DFT results

## the reaction Al(C2H5)3* → Al(C2H5)2* + C2H5* on Al-terminated θ-CuAl2(001) precovered with 6.2 C2H5 per nm², 1.46 nm² cell
rev-vdW-DF2 results
remark: this method missed its lab check on clean surfaces' barriers; the surface itself rearranges; the layer has a lower arrangement that the search missed; the layer rearranges into a higher form than its reference, and a lower one may exist
activation energy from the adsorbed reactant: 2.24 eV

## the reaction Ir(CH2CHCH2)3* → Ir(CH2CHCH2)2* + CH2CHCH2* on Ir(111) precovered with 7.4 O per nm², 1.61 nm² cell
rev-vdW-DF2 results
remark: this method missed its lab check on clean surfaces' barriers
activation energy from the adsorbed reactant: 0.30 eV